Computed values

- initially bare Ge(100), with buckled dimers (p(2×2)), then modified (added Cl: 12.5 per nm²), recoil ejection of GeCl2 from the surface, kick along the outward normal to the group GeCl2 as a whole, which has 2 Ge-Ge bonds to the surface and whose Ge lies 1.46 Å below the highest atom, 1.28 nm² cell at 0 K: HSE06 on r²SCAN geometries (remark: the same calculation in r2SCAN missed its lab check on differences between elements' cohesive energies) frozen-atom removal energy (to take neutral GeCl2 far away with every atom frozen) 2.19 eV
- Cl-modified a-HfO₂ (O → 2 Cl, 0.8 per nm²), initially bare, recoil ejection of Hf from the surface, kick along the outward normal to the Hf atom, which has 5 Hf-O and 1 Hf-Cl bonds to the surface and lies 1.50 Å below the highest atom, 1.19 nm² cell at 0 K: HSE06 on r²SCAN geometries (remark: not checked against measurements; a learned potential made the glass) frozen-atom removal energy (to take neutral Hf far away with every atom frozen) 23.86 eV
- initially clean Cu(111) with 13.7 O atoms added per nm², recoil ejection of O from the surface, kick along the outward normal to the O atom, which has 3 O-Cu bonds to the surface and is outermost, 0.66 nm² cell at 0 K: r²SCAN (remark: this method missed its lab check on differences between elements' cohesive energies) frozen-atom removal energy (to take neutral O far away with every atom frozen) 6.58 eV
- a-SiO₂ with 1.4 free OH/nm², recoil ejection of Si(OH) from the surface, kick along the outward normal to the group Si(OH) as a whole, which has 3 Si-O bonds to the surface and whose Si lies 1.05 Å below the highest atom, 1.45 nm² cell at 0 K: RPBE on r²SCAN geometries (remark: not checked against measurements; a learned potential made the glass) frozen-atom removal energy (to take neutral Si(OH) far away with every atom frozen) 13.76 eV
- HF-modified (3.4 nm⁻²) reconstructed a-InGaZnO₄ surface with OH, recoil ejection of Zn from the surface, kick along the outward normal to the Zn atom, which has 3 Zn-O and 1 Zn-F bonds to the surface and lies 1.29 Å below the highest atom, 1.16 nm² cell at 0 K: r²SCAN (remark: not checked against measurements; a learned potential made the glass) frozen-atom removal energy (to take neutral Zn far away with every atom frozen) 8.81 eV
- clean AlN(10-10), recoil ejection of Al from the surface, kick 50° from the outward normal at a random open azimuth to the Al atom, which has 3 Al-N bonds to the surface and lies 0.21 Å below the highest atom, 0.93 nm² cell at 0 K: r²SCAN (remark: not checked against measurements) frozen-atom removal energy (to take neutral Al far away with every atom frozen) 11.73 eV
- clean (110) face of rutile SnO₂, recoil ejection of Sn from the surface, kick along the outward normal to the Sn atom, which has 5 Sn-O bonds to the surface and lies 1.59 Å below the highest atom, 1.29 nm² cell at 0 K: r²SCAN (remark: not checked against measurements) frozen-atom removal energy (to take neutral Sn far away with every atom frozen) 14.90 eV
- initially clean Mo(110) with 4.8 Cl atoms added per nm², recoil ejection of MoCl2 from the surface, kick along the outward normal to the group MoCl2 as a whole with ligands that it shared with its neighbours, which has 10 Mo-Mo and 4 Cl-Mo bonds to the surface and whose Mo lies 1.82 Å below the highest atom, 0.84 nm² cell at 0 K: RPBE on r²SCAN geometries (remark: the same calculation in r2SCAN missed its lab check on differences between elements' cohesive energies) frozen-atom removal energy (to take neutral MoCl2 far away with every atom frozen) 8.81 eV
- fluorinated bixbyite In2O3(111), with 3.4 bridging F per nm², recoil ejection of F from the surface, kick 25° from the outward normal at a random open azimuth to the F atom, which has 2 F-In bonds to the surface and is outermost, 1.78 nm² cell at 0 K: HSE06 on r²SCAN geometries (remark: not checked against measurements) frozen-atom removal energy (to take neutral F far away with every atom frozen) 5.11 eV
- H-passivated Si(111) (one H per top-layer Si) after substitution of I for H at 0.9 nm⁻², recoil ejection of SiI from the surface, kick along the outward normal to the group SiI as a whole, which has 3 Si-Si bonds to the surface and whose Si lies 2.49 Å below the highest atom, 1.15 nm² cell at 0 K: r²SCAN+rVV10 on r²SCAN geometries (remark: the same calculation in r2SCAN missed its lab check on differences between elements' cohesive energies) frozen-atom removal energy (to take neutral SiI far away with every atom frozen) 6.62 eV
- initially bare TiN(100), then modified (added O: 5.6 per nm²), recoil ejection of TiO2 from the surface, kick along the outward normal to the group TiO2 as a whole with ligands that it shared with its neighbours, which has 2 Ti-N and 2 O-Ti bonds to the surface and whose Ti lies 1.04 Å below the highest atom, 0.71 nm² cell at 0 K: RPBE on r²SCAN geometries (remark: not checked against measurements) frozen-atom removal energy (to take neutral TiO2 far away with every atom frozen) 9.87 eV
- fluorinated MgO(111), with 13.1 bridging F per nm², recoil ejection of Mg from the surface, kick along the outward normal to the Mg atom, which has 3 Mg-O and 3 Mg-F bonds to the surface and lies 0.96 Å below the highest atom, 0.91 nm² cell at 0 K: r²SCAN+rVV10 on r²SCAN geometries (remark: not checked against measurements) frozen-atom removal energy (to take neutral Mg far away with every atom frozen) 12.80 eV
- ZnO(10-10) (wurtzite), bare then modified, O ⟶ 2 Cl at 1.5 nm⁻², recoil ejection of Zn from the surface, kick along the outward normal to the Zn atom, which has 2 Zn-O and 2 Zn-Cl bonds to the surface and lies 2.85 Å below the highest atom, 1.34 nm² cell at 0 K: RPBE on r²SCAN geometries (remark: not checked against measurements) frozen-atom removal energy (to take neutral Zn far away with every atom frozen) 5.22 eV
- hydroxylated α-Al2O3(0001), with 15.3 bridging OH per nm², then modified (OH replaced by Br: 0.7 per nm²), recoil ejection of Br from the surface, kick along the outward normal to the Br atom, which has 1 Br-Al bond to the surface and is outermost, 1.37 nm² cell at 0 K: RPBE on r²SCAN geometries (remark: not checked against measurements) frozen-atom removal energy (to take neutral Br far away with every atom frozen) 4.23 eV
- initially clean Al(100) with 0.8 O atoms added per nm², recoil ejection of O from the surface, kick along the outward normal to the O atom, which has 3 O-Al bonds to the surface and is outermost, 1.27 nm² cell at 0 K: r²SCAN+rVV10 on r²SCAN geometries (remark: the same calculation in r2SCAN missed its lab check on differences between elements' cohesive energies) frozen-atom removal energy (to take neutral O far away with every atom frozen) 7.51 eV